First-principles data

[scalar-relativistic r2SCAN] isolated neutral B–Na atom pair, pair energy minus the sum of the isolated-atom energies, lowest state found (remark: not checked against measurements): interaction energy (0.6 Å apart) = 101.4 eV, interaction energy (0.7 Å apart) = 59.86 eV, interaction energy (0.8 Å apart) = 37.15 eV, interaction energy (0.9 Å apart) = 24.27 eV, interaction energy (1 Å apart) = 16.63 eV, interaction energy (1.1 Å apart) = 11.81 eV
[scalar-relativistic CCSD(T)] isolated neutral Ba–Ta atom pair, pair energy minus the sum of the isolated-atom energies, lowest state found (remark: not checked against measurements; lacks spin-orbit coupling, which matters here): interaction energy (2.6 Å apart) = -0.608 eV
[scalar-relativistic ωB97M-V] an isolated pair of neutral Zn and Zr atoms, lowest electronic state found, relative to the separate atoms (remark: not checked against measurements): interaction energy (0.7 Å apart) = 572.4 eV, interaction energy (0.8 Å apart) = 332.1 eV, interaction energy (0.9 Å apart) = 203.5 eV, interaction energy (1 Å apart) = 129.4 eV, interaction energy (1.1 Å apart) = 84.09 eV, interaction energy (1.2 Å apart) = 55.37 eV
[scalar-relativistic Hartree-Fock] isolated neutral Co–I atom pair, pair energy minus the sum of the isolated-atom energies, lowest state found (remark: not checked against measurements): interaction energy (0.3 Å apart) = 8848.0 eV, interaction energy (0.35 Å apart) = 5970.6 eV, interaction energy (0.4 Å apart) = 4185.5 eV, interaction energy (0.45 Å apart) = 2999.5 eV, interaction energy (0.5 Å apart) = 2141.7 eV, interaction energy (0.6 Å apart) = 1151.9 eV
[scalar-relativistic MP2] isolated neutral Tc–Tl atom pair, pair energy minus the sum of the isolated-atom energies, lowest state found (remark: not checked against measurements): interaction energy (0.8 Å apart) = 748.9 eV, interaction energy (0.9 Å apart) = 454.1 eV, interaction energy (1 Å apart) = 284.4 eV
[scalar-relativistic PBE0] an isolated pair of neutral S and Cd atoms, lowest electronic state found, relative to the separate atoms (remark: not checked against measurements): interaction energy (1.2 Å apart) = 46.23 eV, interaction energy (1.3 Å apart) = 30.07 eV, interaction energy (1.4 Å apart) = 19.28 eV, interaction energy (1.5 Å apart) = 11.98 eV, interaction energy (1.6 Å apart) = 7.054 eV, interaction energy (1.8 Å apart) = 1.615 eV
[scalar-relativistic MP2] isolated neutral Ti–Tc atom pair, pair energy minus the sum of the isolated-atom energies, lowest state found (remark: not checked against measurements; less sure, as one determinant describes the pair poorly; far from CCSD(T), as second order isn't enough): interaction energy (1.4 Å apart) = 2.092 eV, interaction energy (1.5 Å apart) = -3.222 eV, interaction energy (1.6 Å apart) = -6.149 eV, interaction energy (1.8 Å apart) = -6.756 eV
[scalar-relativistic PBE0] isolated neutral Ne–In atom pair, pair energy minus the sum of the isolated-atom energies, lowest state found (remark: not checked against measurements): interaction energy (0.5 Å apart) = 972.1 eV, interaction energy (0.6 Å apart) = 548.9 eV, interaction energy (0.7 Å apart) = 328.7 eV, interaction energy (0.8 Å apart) = 207.3 eV, interaction energy (0.9 Å apart) = 135.3 eV, interaction energy (1 Å apart) = 88.10 eV
[scalar-relativistic r2SCAN] an isolated pair of neutral Os and Pb atoms, lowest electronic state found, relative to the separate atoms (remark: not checked against measurements): interaction energy (0.45 Å apart) = 8144.5 eV, interaction energy (0.5 Å apart) = 5649.2 eV, interaction energy (0.6 Å apart) = 2935.2 eV, interaction energy (0.7 Å apart) = 1643.0 eV, interaction energy (0.8 Å apart) = 960.4 eV, interaction energy (0.9 Å apart) = 581.4 eV
[scalar-relativistic Hartree-Fock] an isolated pair of neutral Y and Ag atoms, lowest electronic state found, relative to the separate atoms (remark: not checked against measurements): interaction energy (0.3 Å apart) = 10861.6 eV, interaction energy (0.35 Å apart) = 7428.4 eV, interaction energy (0.4 Å apart) = 5223.3 eV, interaction energy (0.45 Å apart) = 3679.0 eV, interaction energy (0.5 Å apart) = 2672.6 eV, interaction energy (0.6 Å apart) = 1525.9 eV
[scalar-relativistic r2SCAN] isolated neutral Fe–Rb atom pair, pair energy minus the sum of the isolated-atom energies, lowest state found (remark: not checked against measurements): interaction energy (2 Å apart) = 1.436 eV, interaction energy (2.2 Å apart) = 0.389 eV, interaction energy (2.4 Å apart) = -0.203 eV, interaction energy (2.6 Å apart) = -0.543 eV
[scalar-relativistic Hartree-Fock] isolated neutral Kr–Cd atom pair, pair energy minus the sum of the isolated-atom energies, lowest state found (remark: not checked against measurements): interaction energy (0.3 Å apart) = 10359.1 eV, interaction energy (0.35 Å apart) = 7034.7 eV, interaction energy (0.4 Å apart) = 4995.3 eV, interaction energy (0.45 Å apart) = 3514.0 eV, interaction energy (0.5 Å apart) = 2535.8 eV, interaction energy (0.6 Å apart) = 1436.6 eV
[scalar-relativistic ωB97M-V] an isolated pair of neutral In and Lu atoms, lowest electronic state found, relative to the separate atoms (remark: not checked against measurements): interaction energy (0.9 Å apart) = 410.9 eV, interaction energy (1 Å apart) = 257.8 eV, interaction energy (1.1 Å apart) = 167.3 eV, interaction energy (1.2 Å apart) = 110.8 eV, interaction energy (1.3 Å apart) = 74.31 eV, interaction energy (1.4 Å apart) = 50.20 eV
[scalar-relativistic ωB97M-V] isolated neutral Mn–Ni atom pair, pair energy minus the sum of the isolated-atom energies, lowest state found (remark: not checked against measurements): interaction energy (0.25 Å apart) = 7579.4 eV, interaction energy (0.3 Å apart) = 4886.8 eV, interaction energy (0.35 Å apart) = 3326.7 eV, interaction energy (0.4 Å apart) = 2361.8 eV, interaction energy (0.45 Å apart) = 1635.0 eV, interaction energy (0.5 Å apart) = 1138.7 eV
[scalar-relativistic CCSD(T)] an isolated pair of neutral Ar and Sr atoms, lowest electronic state found, relative to the separate atoms (remark: not checked against measurements): interaction energy (0.4 Å apart) = 2479.3 eV, interaction energy (0.45 Å apart) = 1768.8 eV, interaction energy (0.5 Å apart) = 1288.4 eV, interaction energy (0.6 Å apart) = 744.2 eV, interaction energy (0.7 Å apart) = 470.5 eV, interaction energy (0.8 Å apart) = 312.4 eV
[scalar-relativistic r2SCAN] isolated neutral Ar–I atom pair, pair energy minus the sum of the isolated-atom energies, lowest state found (remark: not checked against measurements): interaction energy (2 Å apart) = 5.535 eV, interaction energy (2.2 Å apart) = 2.794 eV, interaction energy (2.4 Å apart) = 1.366 eV, interaction energy (2.6 Å apart) = 0.637 eV, interaction energy (2.8 Å apart) = 0.275 eV, interaction energy (3 Å apart) = 0.101 eV
[scalar-relativistic Hartree-Fock] isolated neutral Na–P atom pair, pair energy minus the sum of the isolated-atom energies, lowest state found (remark: not checked against measurements): interaction energy (0.35 Å apart) = 1093.8 eV, interaction energy (0.4 Å apart) = 798.3 eV, interaction energy (0.45 Å apart) = 608.3 eV, interaction energy (0.5 Å apart) = 480.3 eV, interaction energy (0.6 Å apart) = 281.7 eV, interaction energy (0.7 Å apart) = 163.3 eV
[scalar-relativistic MP2] isolated neutral Co–Cs atom pair, pair energy minus the sum of the isolated-atom energies, lowest state found (remark: not checked against measurements; far from CCSD(T), as second order isn't enough): interaction energy (1.3 Å apart) = 34.25 eV, interaction energy (1.4 Å apart) = 19.85 eV, interaction energy (1.5 Å apart) = 10.44 eV, interaction energy (1.6 Å apart) = 4.384 eV
[scalar-relativistic CCSD(T)] isolated neutral Cr–Mo atom pair, pair energy minus the sum of the isolated-atom energies, lowest state found (remark: not checked against measurements): interaction energy (0.8 Å apart) = 290.1 eV, interaction energy (0.9 Å apart) = 163.7 eV, interaction energy (1 Å apart) = 93.78 eV, interaction energy (1.1 Å apart) = 53.26 eV, interaction energy (1.8 Å apart) = -1.503 eV, interaction energy (2 Å apart) = -1.514 eV
[scalar-relativistic r2SCAN] an isolated pair of neutral H and W atoms, lowest electronic state found, relative to the separate atoms (remark: not checked against measurements; lacks spin-orbit coupling, which matters here): interaction energy (1 Å apart) = 7.801 eV, interaction energy (1.1 Å apart) = 3.587 eV, interaction energy (1.2 Å apart) = 0.869 eV, interaction energy (1.3 Å apart) = -0.859 eV, interaction energy (1.4 Å apart) = -1.916 eV
[scalar-relativistic ωB97M-V] isolated neutral Li–Au atom pair, pair energy minus the sum of the isolated-atom energies, lowest state found (remark: not checked against measurements): interaction energy (0.9 Å apart) = 51.13 eV, interaction energy (1 Å apart) = 32.22 eV, interaction energy (1.1 Å apart) = 20.23 eV, interaction energy (1.2 Å apart) = 12.52 eV, interaction energy (1.3 Å apart) = 7.471 eV, interaction energy (1.4 Å apart) = 4.097 eV
[scalar-relativistic ωB97M-V] an isolated pair of neutral H and Ga atoms, lowest electronic state found, relative to the separate atoms (remark: not checked against measurements): interaction energy (1.2 Å apart) = -0.856 eV, interaction energy (1.3 Å apart) = -1.879 eV
[scalar-relativistic CCSD(T)] isolated neutral Ca–Sr atom pair, pair energy minus the sum of the isolated-atom energies, lowest state found (remark: not checked against measurements): interaction energy (0.4 Å apart) = 2642.2 eV, interaction energy (0.45 Å apart) = 1870.3 eV, interaction energy (0.5 Å apart) = 1367.2 eV, interaction energy (0.6 Å apart) = 797.7 eV, interaction energy (0.7 Å apart) = 503.0 eV, interaction energy (0.8 Å apart) = 327.0 eV
[scalar-relativistic r2SCAN] isolated neutral Zr–Te atom pair, pair energy minus the sum of the isolated-atom energies, lowest state found (remark: not checked against measurements): interaction energy (0.35 Å apart) = 8218.6 eV, interaction energy (0.4 Å apart) = 5636.5 eV, interaction energy (0.45 Å apart) = 4028.9 eV, interaction energy (0.5 Å apart) = 2990.8 eV, interaction energy (0.6 Å apart) = 1731.1 eV, interaction energy (0.7 Å apart) = 1019.0 eV
[scalar-relativistic Hartree-Fock] isolated neutral Mg–Co atom pair, pair energy minus the sum of the isolated-atom energies, lowest state found (remark: not checked against measurements): interaction energy (1 Å apart) = 57.82 eV, interaction energy (1.1 Å apart) = 37.80 eV, interaction energy (1.2 Å apart) = 25.20 eV, interaction energy (1.3 Å apart) = 17.56 eV, interaction energy (1.4 Å apart) = 12.76 eV, interaction energy (1.5 Å apart) = 9.622 eV
[scalar-relativistic CCSD(T)] isolated neutral Ge–La atom pair, pair energy minus the sum of the isolated-atom energies, lowest state found (remark: not checked against measurements): interaction energy (2 Å apart) = 1.123 eV, interaction energy (2.2 Å apart) = -1.274 eV, interaction energy (2.4 Å apart) = -2.151 eV
[scalar-relativistic MP2] isolated neutral Si–Sn atom pair, pair energy minus the sum of the isolated-atom energies, lowest state found (remark: not checked against measurements): interaction energy (1.3 Å apart) = 30.19 eV, interaction energy (1.4 Å apart) = 19.59 eV, interaction energy (1.5 Å apart) = 12.28 eV, interaction energy (1.6 Å apart) = 7.200 eV, interaction energy (1.8 Å apart) = 1.310 eV, interaction energy (2 Å apart) = -1.198 eV
[scalar-relativistic MP2] isolated neutral Fe–Ag atom pair, pair energy minus the sum of the isolated-atom energies, lowest state found (remark: not checked against measurements): interaction energy (1.3 Å apart) = 33.73 eV, interaction energy (1.5 Å apart) = 14.35 eV, interaction energy (1.6 Å apart) = 8.926 eV, interaction energy (1.8 Å apart) = 2.769 eV
[scalar-relativistic Hartree-Fock] isolated neutral C–Rb atom pair, pair energy minus the sum of the isolated-atom energies, lowest state found (remark: not checked against measurements): interaction energy (0.125 Å apart) = 10433.1 eV, interaction energy (0.15 Å apart) = 7521.6 eV, interaction energy (0.2 Å apart) = 4347.4 eV, interaction energy (0.25 Å apart) = 2809.0 eV, interaction energy (0.3 Å apart) = 1922.2 eV, interaction energy (0.35 Å apart) = 1328.3 eV
[scalar-relativistic PBE0] an isolated pair of neutral F and Rh atoms, lowest electronic state found, relative to the separate atoms (remark: not checked against measurements): interaction energy (1.1 Å apart) = 28.66 eV, interaction energy (1.2 Å apart) = 15.53 eV, interaction energy (1.3 Å apart) = 7.404 eV, interaction energy (1.4 Å apart) = 2.389 eV, interaction energy (1.5 Å apart) = -0.667 eV, interaction energy (1.6 Å apart) = -2.400 eV
[scalar-relativistic LDA] isolated neutral Ne–Se atom pair, pair energy minus the sum of the isolated-atom energies, lowest state found (remark: not checked against measurements): interaction energy (2.8 Å apart) = -0.019 eV, interaction energy (3 Å apart) = -0.033 eV
[scalar-relativistic CCSD(T)] Ca + Ca system (two neutral atoms in free space), pair energy minus the sum of the isolated-atom energies, lowest state found (remark: not checked against measurements; less sure, as one determinant describes the pair poorly): interaction energy (0.25 Å apart) = 5007.5 eV, interaction energy (1.6 Å apart) = 14.06 eV, interaction energy (3.25 Å apart) = 0.509 eV, interaction energy (3.5 Å apart) = 0.206 eV, interaction energy (3.75 Å apart) = 0.047 eV